[r²SCAN+rVV10] amorphous SiO2 (densified), one CH4 molecule, static structure, most stable location in one simulation box, center-to-nearest-atom distance in undisturbed glass: 2.45 Å, shortest contact: H···O 2.18 Å (remark: the glass is a bond-switching model): net Bader charge on the molecule = 0.01 e, longest intramolecular bond length = 1.094 Å, maximum atomic displacement of the glass = 0.39 Å, strain energy E_strain of the host glass = 0.24 eV
[r²SCAN+rVV10] porous OSG (SiCOH) network of composition Si27C18O45H54 with three Si atoms for every two methyl groups, one CO2 molecule, static structure, most stable location in one simulation box, center-to-nearest-atom distance in undisturbed glass: 2.71 Å, shortest contact: O···H 2.76 Å (remark: the glass is a bond-switching model): net Bader charge on the molecule = -0.03 e, longest intramolecular bond length = 1.169 Å, maximum atomic displacement of the glass = 0.91 Å, strain energy E_strain of the host glass = 0.02 eV
[r²SCAN+rVV10] amorphous SiOCN network in which 11% of the atoms are hydrogen (simulation cell Si40O40N18C10H14), one NO molecule, at the transition state in the bottleneck of one simulation cell, centered 1.88 Å from the nearest atom of the unperturbed glass, shortest contact N···H 2.02 Å (remark: the glass is a bond-switching model; the search can miss sites where the gas takes an electron or reacts; the gas only turns or shifts at the saddle): net Bader charge on the molecule = -0.05 e, spin population on the molecule normalised to that of the free molecule = 0.96, bond distance within the molecule = 1.169 Å, maximum atomic displacement of the glass = 0.42 Å, strain energy E_strain of the host glass = 0.07 eV